Simulation summary

GGA-PBEsol run on CrCo₂PdN in P4/mmm, +1.6% uniaxial strain along [001] finished: R(589 nm) = 60.01 %, index of refraction at 589 nm = 2.987, imaginary refractive index (589 nm) = 3.739, index of refraction at 193 nm = 1.367, imaginary refractive index (193 nm) = 2.210
GGA-PBEsol run on CsCl-type TiRu finished: R(589 nm) = 61.45 %, imaginary refractive index (589 nm) = 3.781, index of refraction at 193 nm = 0.846